crystal  space group  system  method  remark  equilibrium activation energy Q for diffusion via Ni vacancies in the Ni-rich limit, measured from its lowest-energy site [eV]  Ni-rich equilibrium activation enthalpy of diffusion via V_Al, with its most stable site as the zero of energy [eV]  Al-rich equilibrium activation enthalpy of diffusion via V_Ni, with its most stable site as the zero of energy [eV]  equilibrium activation energy Q for diffusion via Al vacancies in the Al-rich limit, measured from its lowest-energy site [eV]
trigonal Al3Ni2  P-3m1  dissolved Na, chemical-potential range limited by precipitation of the pure elements or by vacancies forming spontaneously, without other compounds as competing phases  RPBE on r2SCAN geometries  the same calculation in r2SCAN missed its lab check; this route is in doubt  5.09  2.43  1.53  3.83